r²SCAN gives interstitial C near the interface of SiO2 on 4H-SiC(11-20) (0.9 Å into the 4H-SiC from interface 1, bonded to 1 C + 2 Si at charge +2, bonded to 1 C + 3 Si at charge -2) (remark: one site in one model; one charge is only metastable; the defect moves or rebonds away from this site; the same calculation in HSE06 missed its lab check) an E(+2/+1) − E_V in terms of the 4H-SiC valence band edge of -0.28 eV.
r²SCAN gives an O vacancy near the interface of Al2O3 on 4H-SiC(0001) (5.9 Å into the amorphous Al2O3 from interface 1, the Si face, (0001), of 4H-SiC against Al2O3, at a site bonded to 3 Al) (remark: one site in one model; a metastable level in HSE06; includes a wider rearrangement of the stack; not converged with the cell's size; the same calculation in HSE06 missed its lab check) an E(+1/0) − E_V in terms of the 4H-SiC valence band edge of 1.15 eV.